O6 Pt2 Ti1 [P4_2/mnm], temperature: 300; r2SCAN+U; lattice thermal conductivity along c at 300 K by the Boltzmann equation in r2SCAN+U 36.61 W/(m K)
Al2 F12 Sn3 [P-3m1]; r2SCAN; density 4.60 g/cm³; cohesive energy 4.63 eV/atom
Cd1 Cu1 Hg1 In1 S4 [I-4]; HSE06; theoretical least direct gap 1.07 eV
Ca1 I2 Sc4 Se4 [P-3m1]; r2SCAN+rVV10; density 4.89 g/cm³; energy above competing phases 60 meV/atom; cohesive energy 4.78 eV/atom; states at Fermi level 0.38 per eV per atom
MgWO4 [P-1]; r2SCAN+U (remark: without LO-TO splitting); highest zone-center phonon 969 cm⁻¹; vs measured: MgWO4 (wolframite, P2/c): highest zone-centre phonon = 916.8 cm⁻¹ (298 K, highest Raman-active mode, Ag; infrared modes not listed, Raman spectroscopy)
Au1 Li1 Mg1 Pt1 Sb2 [Pmm2]; r2SCAN+rVV10; bulk modulus 86 GPa
MgIn3SnP5 [C2221]; r2SCAN; electronic permittivity by r2SCAN 9.00
half-Heusler LiCaP, (110)-oriented surface; r2SCAN; surface energy 0.74 J/m²
InGa6N7 [I-4m2]; HSE06; theoretical least direct gap 2.33 eV; density 6.29 g/cm³; energy above competing phases 44 meV/atom
H1 Li3 Te1 [Pm-3m]; r2SCAN; formation energy -0.88 eV per atom
ordered Bi2Se1.5S1.5 [Pmc2_1]; r2SCAN+rVV10; magnetic moment 0.00 μB per atom
O12 Sn1 Th5 [Pca2_1], (010)-oriented surface; r2SCAN; surface energy 1.83 J/m²
Cl4 Ga2 O1 [P-1], (1-31)-oriented surface; r2SCAN+rVV10; surface energy 0.15 J/m²
Fe3Sb [Pm-3n]; r2SCAN; bulk modulus 131 GPa
F3 Mg1 N1 Zn2 [P4/mmm]; r2SCAN, averaged at 300 K, over all directions; mean hole mass 0.85 mₑ
Ca2ScIn2GaO8 [Cm]; HSE06; theoretical least direct gap 3.27 eV; density 4.92 g/cm³; energy above competing phases 111 meV/atom
Cu1 Li1 Te1 [F-43m], (111)-oriented surface; r2SCAN (remark: may be polar); surface energy 0.63 J/m²
Bi2O3 [R-3c]; r2SCAN; electronic permittivity by r2SCAN 6.20
CaPb3TeS3 [Pm-3m]; r2SCAN; bulk modulus 52 GPa
Cu2 Mg1 O12 Ta2 Ti2 [Pnnn]; r2SCAN+U; bulk modulus 226 GPa
Fe3 Pt1 [Immm]; r2SCAN; formation energy -0.17 eV per atom
Cu2 Lu5 Ni4 Pb2 Pt4 Sb8 Y5 [I-4], temperature: 300; Boltzmann equation in PET-MAD, on a structure that the potential relaxed and DFT didn't; mean lattice thermal conductivity at 300 K by the Boltzmann equation in a learned potential 1.77 W/(m K); lattice thermal conductivity in its best direction at 300 K by the Boltzmann equation in a learned potential 1.88 W/(m K); lattice thermal conductivity in its worst direction at 300 K by the Boltzmann equation in a learned potential 1.71 W/(m K); ratio of the best direction's lattice thermal conductivity to the worst's at 300 K by the Boltzmann equation in a learned potential 1.10; mean lattice thermal conductivity with one isotope of each element at 300 K by the Boltzmann equation in a learned potential 1.77 W/(m K); mean width of the phonons, as a share of their frequency, at 300 K by the Boltzmann equation in a learned potential 1.20 %
Ce1 N1 Pb1 [P4/nmm]; r2SCAN; volume 22.6 Å³ per atom
Ca1 Hg1 O2 [Cmcm], (113)-oriented surface; r2SCAN (remark: may be polar); surface energy 0.71 J/m²